First-principles data

PBEsol run on breithauptite (nickel antimonide), biaxial ε∥ = +2%, (0001) plane finished: minimum optical phonon frequency ω_min at the Γ point (imaginary modes negative) = 119.4 cm⁻¹
PBEsol run on Ru4GeSi3 (R3), +3.6% biaxial strain in the (11-20) plane finished: minimum optical phonon frequency ω_min at the Γ point (imaginary modes negative) = 136.1 cm⁻¹
PBE+D3(BJ) run on trigonal Al4Te2SeS (#156), lattice fixed to that of Ga4Te2SeS finished: minimum optical phonon frequency ω_min at the Γ point (imaginary modes negative) = 27.15 cm⁻¹
PBEsol run on β-Ge3N4 (P63/m) finished: minimum optical phonon frequency ω_min at the Γ point (imaginary modes negative) = 105.0 cm⁻¹, average high-frequency dielectric constant = 5.183
MACE-MPA-0 (machine-learned potential) run on rhombohedral CaHfAs2 (#166) finished: minimum optical phonon frequency ω_min at the Γ point (imaginary modes negative) = 114.7 cm⁻¹
PBE run on rhombohedral ordered Mg0.5Zn0.5Se (#166) finished: minimum optical phonon frequency ω_min at the Γ point (imaginary modes negative) = 39.05 cm⁻¹
PBE run on K2Te (Fm-3m), +5.4% shear strain between [001] and [110] finished: minimum optical phonon frequency ω_min at the Γ point (imaginary modes negative) = 92.30 cm⁻¹, average high-frequency dielectric constant = 3.483, direction-averaged n(0) = 1.866
PBE run on NbSi4C5 (P3m1) finished: minimum optical phonon frequency ω_min at the Γ point (imaginary modes negative) = 48.21 cm⁻¹